[PBE0] beta-copper monobromide [P63mc, no. 186]: calculated minimum direct band gap = 2.368 eV; vs observed: CuBr (F-43m): band gap = 3.0 eV (approximate)
[PBE] Sc2InN3 [P-3m1, no. 164], +1.2% shear strain between [0001] and [1-100]: harmonic average of the effective mass of holes over crystal directions = 0.413 m_0, elastic strain energy = 0.583 meV/atom, shear stress component = 1.296 GPa
[MACE-MPA-0 (machine-learned potential)] Nd2HgSnO6 [P4/mmm, no. 123] (remark: without LO-TO splitting): maximum zone-center phonon frequency (no LO-TO splitting) = 739 1/cm
[PBEsol] ordered Hf0.5Ti0.5O2 [Pmn21, no. 31], +1.5% uniaxial strain along [010]: electron effective mass = 0.99 m_0